DFT results

tetragonal (P42/nmc) Hf0.5Zr0.5O2 with Y on 3.12% of the cation sites and F on 1.56% of the anion sites, stress-free, one quasi-random Zr16Hf15YO63F cell / r2SCAN+rVV10 / ECN of Y 7.5 / mean Y bond length 2.276 Å / ECN of Hf 6.5 / mean Hf bond length 2.138 Å / ECN of Zr 6.7 / mean Zr bond length 2.154 Å
non-polar Pbcn phase of Hf0.5Zr0.5O2 with 6.25% of the cations replaced by Y and 6.25% by Ta, on a (001) polar-phase template at 0% epitaxial strain, in its own energetically favored orientation, one Hf14Zr14Y2Ta2O64 quasirandom configuration / r2SCAN+rVV10 / ECN of Y 5.9 / mean Y bond length 2.238 Å / ECN of Hf 5.8 / mean Hf bond length 2.090 Å / ECN of Zr 5.8 / mean Zr bond length 2.105 Å
Y-substituted Pbca HfO2 (antipolar orthorhombic), Y/(all cations) = 12.5%, compensating O vacancy site fraction = 3.12%, on a (111) polar-phase template at +2% epitaxial strain, in its own energetically favored orientation, one Hf28Y4O62 quasirandom configuration / r2SCAN+rVV10 / ECN of Y 6.7 / mean Y bond length 2.292 Å / ECN of Hf 6.5 / mean Hf bond length 2.134 Å / ECN of O 3.4 / mean O bond length 2.146 Å